Simulation summary

compound, system, functional, remark, "F 1s binding energy (referenced to the vacuum level of the adsorbate-free surface, calibrated to one measured line) [eV]"
monoclinic HfO2(-111) fluorinated to 18.3 F atoms/nm², "surface F atom (bonded to Hf; 0.5 Å below the adsorbate-free surface's top heavy atom) beside intact adsorbed ZnEt2, coverage 0.76 per nm²", r2SCAN ΔSCF on r2SCAN+rVV10 geometries, "its lab check passed, but had no case like this; the surface is metastable, as it has a lower form; a bond of the surface opens", 691.10